[r2SCAN+SOC] ZrTe2(010) surface in C2/m, film thickness 7.7 Å: density of states within about 0.2 eV of the Fermi energy = 0.547 states/eV per atom
[rVV10] Ta2BSe2 in R-3m, two-dimensional crystal, 2-layer slab: density of states within about 0.2 eV of the Fermi energy = 0.365 states/eV per atom
[DFT-PBEsol] YCu2As2(11-20) surface in P-3m1, film thickness 6.0 Å: density of states within about 0.2 eV of the Fermi energy = 0.659 states/eV per atom
[DFT-HSE06] CrPd3Au(001) surface in C2/c, film thickness 4.5 Å (remark: not the ground state): density of states within about 0.2 eV of the Fermi energy = 0.214 states/eV per atom, DOS spin polarization near E_F = 6.02 %, maximum spin magnetic moment on a single atom = 3.646 μB
[r2SCAN+D3(BJ)] Zr2VSe6 in R-3, sheet, 2 layers (remark: doubtful: the run may have ended in a false, metastable or unconverged electronic or spin state): density of states within about 0.2 eV of the Fermi energy = 0.295 states/eV per atom, DOS spin polarization near E_F = 74.90 %, maximum spin magnetic moment on a single atom = 1.332 μB
[DFT-PBEsol] YTe2 in P4/nmm, (100) surface, 19.7 Å film (remark: doubtful): density of states within about 0.2 eV of the Fermi energy = 0.240 states/eV per atom
[DFT-PBEsol] Nb8Ni(100) surface in I4/mmm, film thickness 4.8 Å (remark: doubtful): density of states within about 0.2 eV of the Fermi energy = 1.327 states/eV per atom
[HISS+SOC] SrRh2Ga2(100) surface in I4/mmm, film thickness 6.5 Å: density of states within about 0.2 eV of the Fermi energy = 0.226 states/eV per atom